Simulation summary

Q: What does MACE-MPA-0 (machine-learned potential) give for Fe2Pt3Co3 [P4mm, no. 99] (+2.4% biaxial strain in the (001) plane)?
A: The energy relative to the unstrained cell is 9.610 meV/atom and the mean in-plane stress, positive in tension is 4.112 GPa.

Task: estimate the r2SCAN+rVV10 result for ordered W0.5Mo0.5SSe [P-6m2, no. 187] (-3% biaxial strain in the (0001) plane).
Answer: volume 18.4 Å³/atom